Computed values

With r2SCAN, we obtain for Cd6S2Se3Te [P3m1] a mean electron effective mass of 0.10 electron masses. Calculations on Cu<sub>5</sub>Ta<sub>2</sub>Ti<sub>3</sub> [P3m1] with EAM (force field) (remark: without LO-TO splitting) yield a highest zone-center phonon frequency of 269 cm⁻¹. Calculations on a sheet of CoClI with PBE yield a density of states within about 0.2 eV of the Fermi level of 1.308 states/eV per atom, a spin polarisation near the Fermi level of -59.32 % and a largest spin moment on one atom of 2.151 μB. With LDA, we obtain for GaAlCr<sub>2</sub>O<sub>6</sub> [R3] (remark: not the ground state) a largest spin moment on one atom of 2.368 μB. With PET-OMAD-S (machine-learned potential), we obtain for PbSiAs<sub>2</sub> [R3m] (remark: doubtful: it includes the strain energy of another functional's geometry) a formation energy of 0.10 eV per atom. Calculations on Bi<sub>4</sub>InGa<sub>3</sub> [Cm] with MACE-MPA-0 (machine-learned potential) yield a volume of 34.1 Å³ per atom. With MACE-MPA-0 (machine-learned potential), we obtain for V<sub>2</sub>ZnO<sub>6</sub> [C2] (+1.5% biaxial strain in the (001) plane) an energy relative to the unstrained cell of 1.978 meV/atom and a mean in-plane stress, positive in tension of 1.406 GPa. With PBE0, we obtain for SnSiO4 [C2] a calculated band gap of 5.43 eV. Calculations on Hg5Al3 [C2] with LDA yield a density of 10.80 g/cm³, a mean distance to the nearest neighbour of 2.734 Å, a lattice constant a of 5.063 Å, a lattice constant b of 9.817 Å, a lattice constant c of 6.706 Å and a β of the conventional cell of 91.85 °. With GLLB-SC, we obtain for Al2O3 [C2/m] (at 7.5 GPa) a calculated band gap of 8.39 eV. Experimentally, Al2O3 (θ, C2/m) at ambient pressure has a band gap of 7.4 eV. With MACE-MPA-0 (machine-learned potential), we obtain for NiScAs [F-43m] a lowest optical phonon at the zone centre (negative if imaginary) of 205.5 cm⁻¹. Calculations on RuSrO<sub>2</sub>S [P4/mmm] with MACE-MPA-0 (machine-learned potential) yield a lowest optical phonon at the zone centre (negative if imaginary) of -179.9 cm⁻¹. With Stillinger-Weber (force field), we obtain for Zn<sub>4</sub>S<sub>2</sub>SeTe [P3m1] (+4.5% uniaxial strain along [0001]) a volume of 23.5 Å³ per atom. With PET-OMAD-S (machine-learned potential), we obtain for TlCsBr<sub>3</sub> [Pm-3m] (+3% uniaxial strain along [110]) an energy relative to the unstrained cell of 1.937 meV/atom and a uniaxial stress, positive in tension of 0.524 GPa. Calculations on MoWTe<sub>4</sub> [P-3m1] (-0.8% biaxial strain in the (0001) plane) with HSE06@PBE yield a calculated band gap of 1.07 eV. Calculations on GaIn<sub>2</sub>Te<sub>2</sub>Se [Immm] (at 2 GPa) with LDA yield a calculated band gap of 0.00 eV. With PBEsol, we obtain for SnGeO4 [Cmmm] (+2% biaxial strain in the (001) plane) a lattice constant a of 6.579 Å, a lattice constant b of 6.693 Å, a lattice constant c of 3.021 Å, a density of 6.374 g/cm³, a mean distance to the nearest neighbour of 1.948 Å and a shortest distance from Sn to its first shell of neighbours of 2.036 Å. With r2SCAN, we obtain for ZnAl2O4 spinel [Fd-3m] (-2.4% biaxial strain in the (001) plane) a mean electron effective mass of 0.38 electron masses. Calculations on NbGaC<sub>2</sub> [R3m] with r2SCAN+rVV10 yield a calculated smallest direct gap of 1.620 eV. With GLLB-SC, we obtain for a 2D form of ReWNbS<sub>6</sub> (+3.6% biaxial strain in its plane) a mean electron effective mass of 1.15 electron masses. Calculations on FeNiB [Fmmm] (+3% uniaxial strain along [001]) with PBEsol yield a lattice constant a of 4.086 Å, a lattice constant b of 6.904 Å, a lattice constant c of 7.352 Å, a density of 8.028 g/cm³, a mean distance to the nearest neighbour of 2.108 Å and a shortest distance from Fe to its first shell of neighbours of 2.179 Å. Calculations on NbW3Te8 [Pmm2] with r2SCAN (remark: doubtful: it includes the strain energy of another functional's geometry) yield a formation energy of -0.18 eV per atom. With PBE, we obtain for Mn<sub>5</sub>Nb<sub>5</sub>Si<sub>6</sub> [P31m] (at 6 GPa) a volume of 13.8 Å³ per atom. With PET-OMat-S (machine-learned potential), we obtain for In4P2AsSb [I-42m] a longitudinal speed of sound in a polycrystal of 4.018 km/s, a transverse speed of sound in a polycrystal of 2.217 km/s and an elastic Debye temperature of 237.8 K. Calculations on orthorhombic Al2Cu2HfO8Sn [Imm2, #44] with MS2 yield a density of states within about 0.4 eV of the Fermi level of 0.235 states/eV per atom, a spin polarisation near the Fermi level of -61.82 % and a largest spin moment on one atom of 0.250 μB. With PBE+U, we obtain for Ti<sub>2</sub>ZrPb<sub>3</sub>O<sub>9</sub> [Cmm2] (+6.75% shear strain between [010] and [100]) a calculated band gap of 2.48 eV. With PBE, we obtain for In<sub>2</sub>BN<sub>3</sub> [Cmc2<sub>1</sub>] (remark: doubtful: it includes the strain energy of another functional's geometry) a formation energy of -0.25 eV per atom. With rSCAN, we obtain for MgPbZn3S5 [R3m] (remark: doubtful: it includes the strain energy of another functional's geometry) a formation energy of -0.95 eV per atom. With MACE-MPA-0 (machine-learned potential), we obtain for ZrIn<sub>2</sub>CaO<sub>6</sub> [R32] a lowest optical phonon at the zone centre (negative if imaginary) of -279.7 cm⁻¹. With SevenNet-l3i5 (machine-learned potential), we obtain for AgBa<sub>2</sub>Sb [Fm-3m] (+1.5% biaxial strain in the (001) plane) an energy relative to the unstrained cell of 2.533 meV/atom and a mean in-plane stress, positive in tension of 0.722 GPa. Calculations on 4H-SiC [P63mc] (+1.5% biaxial strain in the (0001) plane) with LDA yield an energy relative to the unstrained cell of 8.584 meV/atom and a mean in-plane stress, positive in tension of 8.824 GPa. Calculations on Li<sub>5</sub>Cl<sub>4</sub>Br [I4/mmm] (at 12 GPa) with PBEsol yield a lowest optical phonon at the zone centre (negative if imaginary) of 75.54 cm⁻¹.